Simulation summary

| Formula | Space group | System | Functional | Remark | Result |
|---|---|---|---|---|---|
| AgAlTe2 | Pmn2_1, No. 31 | - | PET-OMat-S (machine-learned potential) | - | bulk modulus B_0 38 GPa |
| PdNi2Ga | P4/mmm | +1.6% biaxial strain in the (110) plane, other dimensions held | DFT-PBEsol | - | net magnetization 0.19 μB/atom |
| MgCdSSe | P3m1, No. 156 | -1% (0001) biaxial strain | DFT-r2SCAN | - | wavenumber of the lowest-lying optical phonon at the Brillouin zone centre (negative if imaginary) 57.14 cm-1; average κ_L at 300 K 9.581 W m⁻¹ K⁻¹; in-plane (⊥ c) lattice thermal conductivity at 300 K 10.65 W m⁻¹ K⁻¹; c-axis lattice thermal conductivity at 300 K 7.451 W m⁻¹ K⁻¹; average lattice thermal conductivity of the isotopically pure crystal at 300 K 9.928 W m⁻¹ K⁻¹ |
| LiCaCoH6 | F-43m, No. 216 | +2% (110) biaxial strain | DFT-r2SCAN | - | V/N 8.8 Å^3/atom |
| RbInAsH | P3m1, No. 156 | - | evGW@r2SCAN | - | theoretical smallest direct gap 1.781 eV |
| ScZrP2 | R-3m, No. 166 | - | MACE-MPA-0 (machine-learned potential) | - | E_f -1.46 eV per atom |
| Cd3Sn3Se2Te4 | C2/m, No. 12 | with the lattice vectors of Pb3Sn3Se2Te4 | DFT-PBEsol | - | N(E) within ~0.4 eV of E_F 0.185 states/eV per atom |
| HfPtAl | P6_3/mmc, No. 194 | - | DFT-r2SCAN | - | V/N 17.1 Å^3/atom |
| MgPd2Cd3 | P6/mmm, No. 191 | - | DFT-PBEsol | - | theoretical bandgap energy 0.00 eV |
| Ba2MgSeO6 | Fm-3m, No. 225 | - | DFT-HSE06 | - | average electron effective mass 0.34 m₀ |
| Be2HgZnSe4 | Cm, No. 8 | - | DFT-PBEsol | - | V/N 20.9 Å^3/atom |
| MgZn3Se3Te | Amm2, No. 38 | +1.5% (001) biaxial strain | GAM | - | E(ε) − E(0) 2.039 meV/atom; ⟨σ_∥⟩ (tension positive) 0.863 GPa |
| P2Se | P21/m | +1.5% biaxial strain in the (001) plane | HSE06+D3(BJ) | - | V/N 20.0 Å^3/atom |
| CdZnS2 | R3m, No. 160 | - | DFT-PBEsol | - | V/N 21.9 Å^3/atom |
| BaAg2SnS2Te2 | C2 | - | DFT (LDA) | - | E_f -0.63 eV per atom |
| Pb3SnO6 | R-3, No. 148 | at 1.5 GPa | DFT-HSE06 | - | theoretical smallest direct gap 2.666 eV |
| Sn2Si3C3 | Pm, No. 6 | - | rSCAN | - | N(E) within ~0.2 eV of E_F 0.176 states/eV per atom |
| CaTlSbBr6 | P312, No. 149 | - | DFT (LDA) | - | m_h* (harmonic average over directions) 1.165 m₀ |
| LaPd2Al | R-3m | - | DFT-r2SCAN | - | wavenumber of the lowest-lying optical phonon at the Brillouin zone centre (negative if imaginary) 87.30 cm-1 |
| TaPO5 | P4/nmm, No. 129 | - | HSE06+BSE | - | lowest direct exciton binding energy 1.299 eV; photon energy of the first optically allowed exciton resonance 5.154 eV; BSE refractive index at 589 nm 2.080 |
| Ti2SnS6 | P-3m1, No. 164 | - | rVV10 | doubtful: the gap is so narrow that the bands may be inverted | average electron effective mass 0.73 m₀ |
| ScSi | Cmcm, No. 63 | with the lattice vectors of YSi | DFT-HSE06 | - | N(E) within ~0.2 eV of E_F 0.460 states/eV per atom; mean magnitude of the group velocity on the Fermi surface 5.052 10⁵ m/s |
| BaGa2Te4 | P4/nbm | - | N12 | - | average electron effective mass 0.23 m₀ |
| MgTiSe3 | R-3, No. 148 | - | DFT-r2SCAN | doubtful | average electronic part of the relative permittivity 13.33; isotropically averaged refractive index n(λ → ∞) 3.651 |
| Mg4Zn3CdIn4 | P-43m, No. 215 | - | DFT-PBEsol | - | E_f -0.04 eV per atom |
| TaNbV | Imma | - | DFT-HSE06 | - | N(E) within ~0.4 eV of E_F 0.759 states/eV per atom; polycrystalline shear modulus in the Voigt-Reuss-Hill approximation 57.62 GPa; E_Hill 158.2 GPa; max. Γ phonon freq. (computed cell) 358.8 cm-1; mixing energy relative to TaV2 and TaNb2 in the Fd-3m structure 26.84 meV/atom; Voigt-Reuss-Hill Poisson ratio ν_VRH 0.373 |
| NiCo2Pd | P4mm, No. 99 | - | DFT-PBEsol | - | E_f 0.04 eV per atom |
| HgZn7S7Se | P3m1 | - | rMS-RPBEl | - | m_h* (harmonic average over directions) 0.383 m₀ |
| ScWN3 | Pm, No. 6 | - | PET-MAD-S 1.6 (machine-learned potential) | - | bulk modulus B_0 126 GPa |
| ZrPt3S3Se5 | Pm, No. 6 | - | PET-OMAD-S+D3(BJ) (machine-learned potential) | doubtful: it relaxed to a cell whose proportions differ from the given one's by over 8% | polycrystalline shear modulus in the Voigt-Reuss-Hill approximation 27.96 GPa; E_Hill 73.12 GPa; Voigt-Reuss-Hill Poisson ratio ν_VRH 0.308 |
| Y2SeS | R3m | - | HISS | - | theoretical bandgap energy 0.00 eV |
| CaLa2Cu | R-3m, No. 166 | - | PET-OMat-S (machine-learned potential) | - | E_f 0.06 eV per atom |